DFT results

rutile vanadium dioxide, Co substituting for vanadium, with 12.5% cobalt
functional: MS1
density of states within about 0.4 eV of the Fermi energy: 0.299 states/eV per atom
spin polarization ratio near the Fermi energy: 92.92 %
total spin moment per cell: 6 μ_B
largest atomic spin magnetic moment: 1.025 μ_B

YPd₅Te (No. 123), neutral Y vacancy, 28 atoms per supercell
functional: HSE06
density of states within about 0.4 eV of the Fermi energy: 0.292 states/eV per atom

Hf₂AlB₆ (10-10) surface (No. 191), film 18.5 angstroms in thickness
functional: optB88-vdW
calculated band gap E_g: 0.0 eV

Sc₄C₃ (No. 220), Sb substituting for C, 1-in-12 replacement
functional: HSE06
calculated largest E_g near the Fermi energy: 0.756 eV
calculated E_LUMO − E_HOMO: 0.000 eV

CeTiGe (001) surface (No. 139), film 7.9 angstroms in thickness
functional: WC
remark: doubtful: it includes the strain energy of another functional's geometry
γ_surf: 0.8 J/m^2

MnGeSe₄ (No. 10), free-standing 2D crystal, 2L
functional: HSE06
total magnetic moment per atom: 0.5 Bohr magnetons per atom

CdZn₃Se₃Te (11-20) surface (No. 156), film 10.3 angstroms in thickness
functional: LDA
EA: 4.2 eV

YbRhIn5 (P4/mmm), Ca substituting for Yb, 1 in 4
functional: r2SCAN
lattice parameter a: 4.629 Å
c: 7.467 Å
average distance from the dopant site to its 12 nearest neighbors: 3.250 Å
ΔV/V (per-atom volumes): 0.559 %

Pt₃Ag₇, film with its surfaces parallel to the (110) planes, slab thickness ca. 9 Å, Miller indices {111} referred to the underlying cubic lattice
functional: HSE06
density of states within about 0.2 eV of the Fermi energy: 0.282 states/eV per atom

FeSc₂Si₂ (No. 71)
functional: HISS
density of states within about 0.4 eV of the Fermi energy: 0.238 states/eV per atom

B2 NiAl (Pm-3m), Be substituting for Ni, 1 in 16
functional: r2SCAN
lattice parameter a: 2.863 Å
average distance from the dopant site to its 8 nearest neighbors: 2.496 Å
ΔV/V (per-atom volumes): -0.088 %

Zr₆In₂N (No. 225)
functional: PBEsol
average volume per atom: 20 A^3/atom

ZrAl₈B₁₈ (No. 166), distant pair
functional: MS-B86bl
density of states within about 0.4 eV of the Fermi energy: 0.126 states/eV per atom

FeCo₂NiPd (No. 2)
functional: r2SCAN
total magnetic moment per atom: 1.5 Bohr magnetons per atom

LuPtSi (No. 43)
functional: vdW-DF-cx
density of states within about 0.4 eV of the Fermi energy: 0.568 states/eV per atom

In₃AlNP₃ (No. 160)
functional: r2SCAN
calculated E_LUMO − E_HOMO: 0.000 eV